- conversion of one adsorbed N2H4 to 2 adsorbed NH2 species on the rhodium (111) surface precovered by NH at an areal density of 7.9 per nm², 1.01 nm² cell: rev-vdW-DF2 (remark: the barrier may be too high, as the path starts above the reactants' lowest state; the layer rearranges into a higher form than its reference, and a lower one may exist) N···N distance in the TS, breaking bond 1.86 Å, ν‡ (magnitude of the imaginary frequency, fixed slab) 359 cm^-1, Q_ads^TS (Bader, net) -0.08 e, zero-point energy correction to the forward activation energy -0.10 eV
- Si(OEt)4 adsorbed on hydroxylated anatase TiO2(001), with 4.7 terminal OH per nm², coverage 0.78 per nm², intact: r2SCAN+rVV10 (remark: not checked against measurements; the real surface's reconstruction is left out) energy of adsorption, negative when adsorption is favorable -1.80 eV